crystal & system & functional & remark & result \\
\hline
adsorbed SiH$_3$N(CH$_3$)$_2$ → adsorbed SiH$_2$N(CH$_3$)$_2$ + adsorbed H on Co/Si-terminated CoSi(100) bearing 3.2 Me-amd ligands per nm² & 1.56 nm² cell, Me-amd: N,N'-dimethylacetamidinate & harmonic transition-state theory on r2SCAN+rVV10//rev-vdW-DF2 & the same calculation in rev-vdW-DF2 missed its lab check on clean surfaces' barriers; it may split as it lands; the layer has a lower arrangement that the search missed; the slab's lower magnetic state isn't used; may be too fast, as any rise to the separated fragments isn't counted & log10 k$_{fwd}$ (s⁻¹) at 200 °C 10.8; log10 k$_{fwd}$ (s⁻¹) at 300 °C 11.3; log10 k$_{fwd}$ (s⁻¹) at 400 °C 11.6 \\
RhCl(PF3)2* + Al* → Rh(PF3)2* + AlCl* step on the (100) surface of Rh & - & harmonic transition-state theory on RPBE//rev-vdW-DF2 & a bond is so stretched that an adsorbate may be little more than its pieces; the barrier may be far too high, as the path may not begin at the reactant's lowest pose & log10(k$_f$/s⁻¹) at 200 °C, per site at unit coverages 9.5; log10(k$_f$/s⁻¹) at 300 °C, per site at unit coverages 10.0; log10(k$_f$/s⁻¹) at 400 °C, per site at unit coverages 10.4 \\